Simulation summary

[r²SCAN+rVV10] FeB-type lanthanum monosilicide: density of electronic states g(E) within roughly 0.2 eV on either side of the Fermi level = 0.807 states/eV per atom